Q: What does r2SCAN give for TaGaBaO5 (C2/c)?
A: The atomic volume is 14 Å^3/atom.

Task: estimate the r2SCAN result for a neutral O vacancy (site 4 of 5) in V2O5 (Cc) (28-atom cell).
Answer: average outward relaxation of the first-neighbor shell around the defect -0.049 Å and maximum displacement of a host atom from its unrelaxed position 0.940 Å

Task: estimate the r2SCAN result for the (11-20) surface of MnRh3Ga2 (P-3m1) (8.5 Å film).
Answer: work function 4.6 eV

Task: estimate the r2SCAN result for W3VN4 (Imm2).
Answer: formation energy per atom -0.5 eV/atom

Q: What does HSE06 give for the Pb_Zn defect in stannite copper zinc germanium sulfide (1 out of 4) (remark: doubtful: it includes the strain energy of another functional's geometry)?
A: The substitution energy E_sub is 2.1 eV.

Task: estimate the r2SCAN result for Ni substituting for Pt in L12 Pt3In (Pm-3m) (1 in 24).
Answer: length of lattice vector a 4.004 Å, mean dopant-site bond length (CN = 12) 2.794 Å and change in cell volume per atom -0.747 %

Task: estimate the HSE06 result for InAlW2O8 (P-3m1).
Answer: crystallographic density D_x 4.990 g/cm³, average nearest-neighbor distance 1.885 Å, length of lattice vector a 5.876 Å, lattice parameter c 7.095 Å, average distance between In and its 6 nearest neighbours 2.135 Å and average distance between Al and its 6 nearest neighbours 2.806 Å

Q: What does PBEsol give for Cd3Cs3SCl5Br3 (Cm) (middle one of the dopant pairs)?
A: The computed energy of the lowest unoccupied state relative to the highest occupied state is 0.174 eV.

Q: What does HISS give for the (110) surface of SrAuAg (Pnma) (6.0 Å film) (remark: doubtful: it includes the strain energy of another functional's geometry)?
A: The surface energy σ is 0.7 J/m^2.

Q: What does r2SCAN give for an AlY4Cl5(010) slab (C2/m) (5.6 Å thick)?
A: The average DOS within approximately ±0.2 eV of the Fermi level is 0.713 states/eV per atom.

Task: estimate the SevenNet-l3i5 (machine-learned potential) result for BSi2P (I-42d) (remark: without LO-TO splitting).
Answer: highest Γ-point phonon frequency 640 cm⁻¹

Q: What does MACE-MPA-0 (machine-learned potential) give for FeMnPtPd2Ni3 (Pm)?
A: The formation energy per atom is 0.0 eV/atom.

Q: What does PBEsol give for Nb substituting for Ta in C15 TaV2 (Fd-3m) (1 in 8)?
A: The substitution energy E_sub is 0.2 eV.

Task: estimate the r2SCAN result for Pb substituting for Sb in CsCaSbCl6 (P312) (16.7% Pb).
Answer: computed max. energy gap near E_F 3.783 eV and computed energy of the lowest unoccupied state relative to the highest occupied state 0.000 eV

Q: What does r2SCAN give for the (110) surface of YB6 (Pm-3m) (5.8 Å film)?
A: The average DOS within approximately ±0.2 eV of the Fermi level is 0.355 states/eV per atom.

Q: What does r2SCAN give for a BiPd4Pt4(100) slab (I4/mmm) (12.7 Å thick)?
A: The surface energy σ is 1.7 J/m^2.